With r2SCAN + SOC, we obtain for 6R-PbI2 an intrinsic Seebeck coefficient at 900 K of -376 μV K⁻¹.
With DFT (r2SCAN), we obtain for SrPtSbO6 (P312) (at 600 K) a cubic-to-harmonic force ratio in percent at classical thermal displacements of 21, a percentage share of four-phonon interactions in the scattering of heat-conducting phonons of 8 and a 100 × κ_C/(κ_P + κ_C) of 9.